DFT results

La₂BiAl₃O₉ (P3̄m1)
functional: DFT (PBE)
remark: doubtful
directionally averaged hole effective mass (harmonic mean): 1.302 m₀